First-principles data

InGaZnO4 in the amorphous state, O atom (bonded to 3 In and 1 Ga; 2.95 Å from the defect) at an O vacancy (charge 0; the missing O was bonded to 1 In and 3 Ga; nearest metals Ga at 1.8 Å, Ga at 2.3 Å, Ga at 2.3 Å, In at 2.4 Å and Ga at 3.6 Å) by HSE06 on r2SCAN geometries (remark: such values missed their lab check; a learned potential made the glass; it may ionize in a larger cell; the sign means little, as η is near 1) → ¹⁷O quadrupole coupling constant (C_Q) 2.81 MHz